formula	space group	method	remark	energy of mixing ΔE_mix (reference states: Co2Pt3NiCu2 and Co2Pt3NiAu2, both in space group C2/m) [meV atom⁻¹]
Au3Co4CuNi2Pt6	#1	HSE06	doubtful: it includes the strain energy of another functional's geometry	-0.847